Calculated properties

Task: estimate the DFT-HSE06 result for HfRhCuSi2 (I-4m2, #119).
Answer: electronic DOS in a window of about ±0.2 eV centered on the Fermi energy 0.316 states/eV per atom